BaCuCrS3 (Cmcm)
functional: DFT-r2SCAN
principal EFG component V_zz at the Ba site: 7.07 ×10²¹ V/m²
electric field gradient asymmetry η at the barium nucleus: 0.60
Ba quadrupolar coupling magnitude: 40.4 MHz
max. NQR freq. (Ba): 21.4 MHz
principal EFG component V_zz at the Cu site: 0.68 ×10²¹ V/m²
electric field gradient asymmetry η at the copper nucleus: 0.73

NiMoCaP2 (No. 119)
functional: DFT-r2SCAN
principal EFG component V_zz at the Ca site: -1.38 ×10²¹ V/m²
electric field gradient asymmetry η at the calcium nucleus: 0.00
Ca quadrupolar coupling magnitude: 1.36 MHz
max. NQR freq. (Ca): 0.292 MHz
principal EFG component V_zz at the Mo site: 3.62 ×10²¹ V/m²
electric field gradient asymmetry η at the molybdenum nucleus: 0.00

RbDyO2 (R-3m)
functional: DFT-r2SCAN
principal EFG component V_zz at the Rb site: -12.8 ×10²¹ V/m²
electric field gradient asymmetry η at the rubidium nucleus: 0.00
Rb quadrupolar coupling magnitude: 41.4 MHz
max. NQR freq. (Rb): 20.7 MHz
principal EFG component V_zz at the O site: 0.22 ×10²¹ V/m²
electric field gradient asymmetry η at the oxygen nucleus: 0.00

In2Mg3K (No. 71)
functional: DFT-r2SCAN
principal EFG component V_zz at the K site: 1.28 ×10²¹ V/m²
electric field gradient asymmetry η at the potassium nucleus: 0.45
K quadrupolar coupling magnitude: 1.86 MHz
max. NQR freq. (K): 0.960 MHz

PaCeSr2O6 (No. 14)
functional: DFT-r2SCAN
principal EFG component V_zz at the Sr site: -6.19 ×10²¹ V/m²
electric field gradient asymmetry η at the strontium nucleus: 0.55
Sr quadrupolar coupling magnitude: 45.7 MHz
max. NQR freq. (Sr): 7.42 MHz

ordered CdSe0.25S0.75 (No. 160)
functional: r2SCAN+rVV10
principal EFG component V_zz at the Se site: 3.94 ×10²¹ V/m²
electric field gradient asymmetry η at the selenium nucleus: 0.00

GaMnCs2S4 (No. 70)
functional: r2SCAN+rVV10
principal EFG component V_zz at the S site: -8.07 ×10²¹ V/m²
electric field gradient asymmetry η at the sulfur nucleus: 0.56
S quadrupolar coupling magnitude: 13.5 MHz
max. NQR freq. (S): 7.11 MHz

GaZn4Zr5 (No. 123)
functional: DFT-r2SCAN
principal EFG component V_zz at the Ga site: -5.14 ×10²¹ V/m²
electric field gradient asymmetry η at the gallium nucleus: 0.00
Ga quadrupolar coupling magnitude: 21.3 MHz
max. NQR freq. (Ga): 10.6 MHz

RaICl (No. 62)
functional: r2SCAN+rVV10
principal EFG component V_zz at the Ra site: 5.33 ×10²¹ V/m²
electric field gradient asymmetry η at the radium nucleus: 0.44
principal EFG component V_zz at the I site: -6.40 ×10²¹ V/m²
electric field gradient asymmetry η at the iodine nucleus: 0.06
I quadrupolar coupling magnitude: 106 MHz
max. NQR freq. (I): 31.9 MHz

calcite-type manganous carbonate
functional: r2SCAN+U
principal EFG component V_zz at the O site: 12.2 ×10²¹ V/m²
electric field gradient asymmetry η at the oxygen nucleus: 0.95
O quadrupolar coupling magnitude: 7.54 MHz
max. NQR freq. (O): 2.01 MHz

ZnPt6Nb (No. 123)
functional: DFT-r2SCAN
principal EFG component V_zz at the Nb site: 0.44 ×10²¹ V/m²
electric field gradient asymmetry η at the niobium nucleus: 0.00
Nb quadrupolar coupling magnitude: 3.41 MHz
max. NQR freq. (Nb): 0.569 MHz
principal EFG component V_zz at the Zn site: 0.96 ×10²¹ V/m²
electric field gradient asymmetry η at the zinc nucleus: 0.00

La4CBi2 (P21/m)
functional: r2SCAN+rVV10
principal EFG component V_zz at the C site: 0.71 ×10²¹ V/m²
electric field gradient asymmetry η at the carbon nucleus: 0.40